Simulation summary

When the (100) surface plane of tetragonal SnZnCs2Te4 (I-42m, tetragonal) (13.5-Å-thick slab) is calculated with DFT-LDA (remark: doubtful: it includes the strain energy of another functional's geometry), the surface energy γ is 0.2 J m-2.

When a neutral lanthanum monovacancy in tetragonal AgNi4La2P3 (P-4m2, tetragonal) (30-atom supercell, referenced to the pure elements) is calculated with optB88-vdW (remark: doubtful: it includes the strain energy of another functional's geometry), the E_f is 3.9 eV.